a search for surface states (r2SCAN) run on Cu₂ZnSnTe₃Se [P1, triclinic] (remark: may differ on a face or cut of like energy; a narrow gap among heavy atoms, without spin-orbit coupling) finished: calculated total extent of surface states into the band gap = 0.24 eV